According to r2SCAN meta-GGA, an O atom (bonded to 1 In and 2 Ga; 2.82 Å from the defect) at an O vacancy holding one H (charge +1; as H on metal; the missing O was bonded to 3 In and 1 Zn; nearest metals In at 2.1 Å, In at 2.1 Å, In at 2.5 Å, Zn at 2.7 Å and Ga at 3.1 Å) in a-InGaZnO4 (cooling rate 3 K/ps) (remark: not checked against measurements; a learned potential made the glass; without the cell's charged background, about 0.2 eV higher per unit of positive charge; with the core hole its sign may differ) has an initial-state ΔBE(O 1s) vs. the O mean in the defect-free film of -0.39 eV and an initial-state contribution to the O 1s binding energy shift, referenced to the same atom with no defect present of 0.01 eV.